* amorphous SiO2 surface with an OH density of 4.1 nm⁻², reaction O-H* + Ru(tmm)(CO)3 → O-Ru(CO)3(tmm·H)* (Ru(tmm)(CO)3 = tricarbonyl(trimethylenemethane)ruthenium) at a full inhibitor layer of (3-aminopropyl)triethoxysilane (bound by APTES + H* → SiC7H18NO2* + C2H6O; 1.4 per nm²), cell footprint 1.45 nm², gas pressure set to 10 Pa: transition-state theory on optB88-vdW//r2SCAN+rVV10 (remark: not checked against measurements; an unconfirmed saddle; one patch of a glass that a learned potential made; the product can fall back, so it assumes a further step that takes 1 s; the slab has a lower form; with estimated vibrations) log10 of the net rate per site in s⁻¹ at 150 °C, ignoring competing reactions -16.5, log10 of the net rate per site in s⁻¹ at 250 °C, ignoring competing reactions -16.1, log10 of the net rate per site in s⁻¹ at 350 °C, ignoring competing reactions -15.8
* gas-phase dissociative electron attachment e⁻ + Ta(O)Me → TaO + CH3⁻: r2SCAN-D4//ωB97X-D3(BJ) (remark: not checked against measurements) thermodynamic threshold energy at 0 K 2.86 eV
* amorphous InGaZnO4, In atom (bonded to 5 O and 1 H; to 6 O without the defect; 2.03 Å from the defect) at an O vacancy holding one H (charge -1; as H on metal; the missing O was bonded to 2 In and 2 Zn; nearest metals Zn at 1.6 Å, Zn at 2.2 Å, In at 2.3 Å, In at 2.6 Å and Zn at 3.1 Å): LAK on r2SCAN geometries (remark: such values missed their lab check, which had only other elements; a learned potential made the glass; it may ionize in a larger cell; metals trap two of the electrons, and in HSE06 such forms are almost never as stable as charge +1; includes a lasting rearrangement of the glass) C_Q(¹¹⁵In) 243 MHz
* bare Si(100) in the p(2×2) buckled-dimer reconstruction, reacted ClF3 (split into Cl (on Si) and 3 × F (on Si)), coverage = 0.85/nm2: r2SCAN on r2SCAN+rVV10 geometries (remark: other products may be lower) change in vacuum level on adsorption (after minus before) 0.56 eV
* reaction Mo(EtCp)* + O* → Mo(cyclo[C(CH2CH2)CHCHCHCH])* + OH* on Mo(110): rev-vdW-DF2 r(C···H) of the scissile bond in the transition structure 1.46 Å, H-O bond length in the transition state (forming bond) 1.19 Å, imaginary frequency of the transition state (magnitude, rigid slab) 1182 cm-1, net charge on the adsorbate at the saddle point (Bader partitioning) -2.09 e, ZPE difference between transition state and initial state -0.13 eV
* Co3O4 (Fd-3m): RPBE//rev-vdW-DF2 (remark: not checked against measurements; open d shells are described poorly without a U) E_f -0.9 eV per atom [expt.: formation enthalpy -858 kJ/mol (298 K)]
* substitutional In at a site 0.7 Å below the Ru(10-10) surface, indium relaxes away from the ideal site: RPBE on rescaled rev-vdW-DF2 geometries (remark: the same calculation in rev-vdW-DF2 missed its lab check on pure metals) E_subst for In replacing Ru, with μ(In) = E(InH3, gas) − (3/2)E(H2, gas) and μ(Ru) = E(solid Ru) per atom -2.47 eV, energy of segregation from the corresponding site 4.6 Å deep to this site (negative if favorable) -1.91 eV
* amorphous HfO2 surface with an OH density of 6.7 nm⁻², reaction [I]* + Hf(NMe2)4 → NMe2* + [I]Hf(NMe2)3 (Hf(NMe2)4 = tetrakis(dimethylamido)hafnium) at a full inhibitor layer of iodoethane (bound by EtI → C2H5* + I*; 1.7 per nm²), cell footprint 1.19 nm², gas pressure set to 10 Pa: transition-state theory on r2SCAN+rVV10 (remark: not checked against measurements; crowded by its periodic images; from a constrained structure, not a true saddle; one patch of a glass that a learned potential made; the constraint may raise the top; with estimated vibrations) log₁₀ of the Arrhenius prefactor for the surface reaction starting from the adsorbed state, in s⁻¹, at 250 °C 13.1, common logarithm of the forward reaction rate coefficient (per second, from the adsorbed state) at 250 °C 8.0
* AlRu (Pm-3m, #221), random distribution of Cu on the Ru sublattice, 6% of Ru sites, equivalent to 2.8 per 100 total lattice sites, no thermal vibrations, isotropic average: r2SCAN + Kubo-Greenwood on PBEsol geometries (remark: not checked against measurements) residual electrical resistivity 11.7 μΩ cm, residual resistivity per unit defect concentration 4.1 μΩ cm per % of sites
* the aqueous conversion of [Ga(NH3)5(H2O)]³⁺ (octahedral, singlet) to [Ga(NH3)5]³⁺ (trigonal bipyramidal, singlet), balanced by liquid water: LC-ωPBE-D3(BJ)/SMD//B3LYP-D4 with no outer waters (remark: not checked against measurements) standard Gibbs energy difference (products − reactants) at 25 °C 11.1 kJ/mol
* isolated He⁰–Sb⁰ atom pair, lowest potential curve found, separated-atom asymptote set to zero: scalar-relativistic r2SCAN (remark: not checked against measurements) V(r = 0.1 Å) 6848.1 eV, V(r = 0.125 Å) 4729.9 eV, V(r = 0.15 Å) 3450.1 eV, V(r = 0.2 Å) 2058.1 eV, V(r = 0.25 Å) 1332.2 eV, V(r = 0.3 Å) 893.0 eV